DFT results

PET-OMat-S (machine-learned potential) predicts that MnPt6Ni in P4/mmm has a volume of 14.8 Å³ per atom.
LAK gives Hf3NbCN3 in Amm2 (remark: doubtful: it includes the strain energy of another functional's geometry) a formation energy of -1.52 eV per atom.
HSE06 predicts that TaZn in P4/nmm has a density of states within about 0.2 eV of the Fermi level of 0.628 states/eV per atom and a mean Fermi velocity of 5.518 10⁵ m/s.
PBEsol gives a freestanding sheet of Ge3S4Se2 (on the lattice of Sn3S4Se2) an ionization potential of 6.37 eV.